Calculated properties

compound & space group & case & functional & result \\
\hline
NbAl3 & I4/mmm & S trapped at a vacancy of Al, the lowest of the inequivalent Al sites, S next to 4 Nb and 8 Al & DFT (r2SCAN) & lowest of the three local vibrational mode energies of S (host atoms fixed) 19 meV; S LVM energy (middle of 3 modes, fixed host) 30 meV; highest of the three localised-mode energies of sulfur (frozen host) 30 meV \\
AlN$_{2}$Ti & I4$_{1}$/amd & S in an interstitial position (S$_\text{i}$), S replaces N and the displaced N goes off-lattice (lowest-energy site), neighbours 3 Al/3 Ti/2 N & DFT (r2SCAN) & lowest of the three local vibrational mode energies of S (host atoms fixed) 49 meV; S LVM energy (middle of 3 modes, fixed host) 52 meV; highest of the three localised-mode energies of sulfur (frozen host) 58 meV \\
CMo$_{2}$ & Pbcn & S hopping between interstitial positions, relaxed state S sitting on a C site, C expelled, highest migration saddle along [001], S surrounded by 5 Mo and 2 C, host Mo atoms moved off lattice positions & DFT (r2SCAN) & lower S vibrational frequency ħω normal to the jump path in a rigid host lattice 40 meV; vibrational quantum of S for the higher of two modes orthogonal to the reaction coordinate (rigid host) 76 meV \\